HfSi₂C₃ (P3m1) by HISS => theoretical E_g (direct) 2.111 eV
lithium niobate-type MgTiO₃ by DD-r2SCANH => theoretical E_g (direct) 6.046 eV [experimental value: MgTiO3 (geikielite, R-3): band gap 3.7 eV]